DFT-PBEsol predicts that monoclinic Al2GaIn3N4P2 (space group C2) (remark: doubtful: it relaxed to a cell whose proportions differ from the given one's by over 8%) has an enthalpy of formation of -0.3 eV atom⁻¹. TPSSh predicts that a Se atom occupying a Te lattice site in cubic Au3NaTe4Ti (space group P-43m) (6.25% Se doping) has a computed maximum bandgap in the neighbourhood of the Fermi energy of 1.202 eV and a computed HOMO-LUMO energy gap ΔEHL of 1.202 eV. DFT-PBEsol gives monoclinic GaGeTa2V2 (space group C2/m) an atomic volume of 15 Å³ per atom. DFT (LDA) gives neutral H at an interstitial site in monoclinic C3SiTa3Ti (space group Cm) (cell size N_atoms = 24) an electronic density of states near the Fermi level (within about 0.4 eV) of 0.330 states/eV per atom. DFT-PBEsol predicts that a Pt atom occupying a Ni lattice site in rhombohedral CuGaLaNi (space group R3m) (1/8 substitution) has an energy of substitution of -0.9 eV. r2SCAN+rVV10 gives an atomically thin sheet of rhombohedral titanium dichloride (space group R3m) (3L) a VBM depth below vacuum of 4.4 eV. HISS gives a (100)-oriented monoclinic Ge3O8Zn2 surface (space group C2/m) (film thickness 9.6 Å) a VBM depth below vacuum of 8.1 eV. SevenNet-l3i5+D3(BJ) (machine-learned potential) predicts that rhombohedral calcium hafnate (space group R-3) has an enthalpy of formation of -3.5 eV atom⁻¹. Experiment gives CaHfO3 (Pnma) a formation enthalpy of -425.1 kcal/mol (298 K). HSE06+D3 predicts that an atomically thin sheet of kaolinite Al2H4O9Si2 (1L) (remark: doubtful) has a conduction band minimum below the vacuum level of 3.7 eV. rev-vdW-DF2 predicts that an atomically thin sheet of monoclinic AuPS2 (space group Pm) (2L) has a cleavage energy Ecl of 0.4 J m⁻². DFT-PBEsol gives a N atom occupying an O lattice site in rhombohedral C2CdCoO6 (space group R-3) (1/24 substitution) (remark: doubtful) a computed maximum bandgap in the neighbourhood of the Fermi energy of 0.935 eV. DFT-PBEsol gives a neutral W-on-Co antisite in orthorhombic CoRh2W (space group Ama2) (cell size N_atoms = 32) (remark: doubtful) a total magnetic moment per cell of 2.273 μB.